Calculated properties

Crystal & Symmetry & Method & Result \\
\hline
La4N10Ti4Y & C2/m & DFT-r2SCAN & volumetric mass density 5.77 g/cm³; formation energy ΔEcp relative to the most competing phases 347 meV atom⁻¹; cohesive energy (E_coh) 5.95 eV atom⁻¹; N(EF) 0.23 per eV per atom \\
HfN3NiY & R3m & DFT-r2SCAN & volumetric mass density 7.31 g/cm³; formation energy ΔEcp relative to the most competing phases 226 meV atom⁻¹; cohesive energy (E_coh) 6.09 eV atom⁻¹ \\
Co3MoO8Te & P21212 & r2SCAN+U+rVV10 & volumetric mass density 5.49 g/cm³; formation energy ΔEcp relative to the most competing phases 77 meV atom⁻¹ \\
Co2Hf3Pd13Ti2 & P4/mmm & DFT-r2SCAN & volumetric mass density 11.79 g/cm³; formation energy ΔEcp relative to the most competing phases 50 meV atom⁻¹; cohesive energy (E_coh) 5.24 eV atom⁻¹; N(EF) 0.20 per eV per atom \\